[r²SCAN] (001) Ti3CO3 surface (P2_1/m), terminated by TiO2 over Ti2C: WF = 3.59 eV
[r²SCAN] C14 ZrAl2 (P63/mmc), (10-11) surface, ending in half a plane of Al over 2 Al: WF = 4.07 eV
[r²SCAN] zirconium nickel phosphide (ZrNiP2) (P4/nmm), (112) facet, terminated by P over Zr: WF = 4.41 eV
[r²SCAN] CaMn4Al8 intermetallic (I4/mmm), (100) facet, terminated by CaAl4 over Al: WF = 3.98 eV
[r²SCAN] (111) Heusler MgNi2In surface (Fm-3m), terminated by Mg over Ni: WF = 3.39 eV
[r²SCAN] (001) orthorhombic Mo9Se11 surface, terminated by 3 Se over 3 Mo: WF = 5.49 eV
[r²SCAN] (010) monoclinic CoGe surface, terminated by CoGe over CoGe: WF = 4.92 eV
[r2SCAN+rVV10] CaY4Bi5 intermetallic (Immm), (011) facet, terminated by Bi over Y, Bi, Y, Bi, Y, Bi and Y: WF = 4.76 eV
[r²SCAN] MgHfRhIn (P4mm), (100) surface, ending in half a plane of MgHf over RhIn: WF = 3.47 eV
[r²SCAN] Cu7Al intermetallic (Fm-3m), (111) facet, terminated by Cu3Al over 4 Cu: WF = 4.82 eV
[r²SCAN] cobalt tin boride (Co3SnB) (Pm-3m), (100) facet, terminated by CoSn over Co2B: WF = 4.37 eV
[r²SCAN] Y6Pt13Ga4 (Im-3m), (211) surface, ending in half a plane of Pt over 2 Y: WF = 3.61 eV
[r²SCAN] Ir3Sn7 (Im-3m), (211) surface, ending in 4 Sn over 2 Sn: WF = 4.39 eV
[r²SCAN] (110) Heusler Au2HfIn surface, terminated by Au2HfIn over Au2HfIn: WF = 4.61 eV
[r²SCAN] scandium titanium rhodium boride (Sc2TiRh5B2) (P4/mbm), (110) facet, terminated by B over 2 Rh (out of ScRh2) and 2 Ti: WF = 4.67 eV
[r²SCAN] Rb4Au7Sn2 intermetallic (R-3m), (01-12) facet, terminated by Au over 2 Rb: WF = 3.01 eV
[r²SCAN] (11-21) α-YbPdSn surface, terminated by 0.5 Pd (out of PdSn) over 2 Pd: WF = 3.60 eV
[r²SCAN] Sc3Mg2In intermetallic (P-3m1), (10-10) facet, terminated by ScMg over ScIn: WF = 3.46 eV
[r²SCAN] Gd4MgRh intermetallic (F-43m), (100) facet, terminated by 2 Mg over Gd and 4 Gd: WF = 3.36 eV
[r²SCAN] TiFe4Sn intermetallic (F-43m), (110) facet, terminated by 2 Fe over TiFe2Sn: WF = 3.75 eV
[r²SCAN] Mg3PdAu2Ga3 intermetallic (P-62m), (11-21) facet, terminated by Pd over Ga: WF = 4.11 eV
[r²SCAN] Sr6Pd2Au intermetallic (P-31m), (10-10) facet, terminated by Sr2Pd over Sr2Pd: WF = 2.66 eV
[r²SCAN] TmNiGa (Pnma), (101) surface, ending in TmNi over Tm: WF = 3.19 eV
[r²SCAN] Nb2V3Cr intermetallic (R-3m), (10-11) facet, terminated by Nb over V: WF = 3.80 eV